First-principles data

compound  space group  case  functional  cell volume per atom [Å³ per atom]
MgGePAs  #24  -  vdW-DF2  25
In$_7$As$_5$Sb$_2$  #119  -  DFT (PBEsol)  30
TaNbAsBi  #7  -  PET-OMAD-S (machine-learned potential)  20
Ba3As2P4N8O6  P-1  +2.4% uniaxial strain along [001]  r²SCAN+SOC  14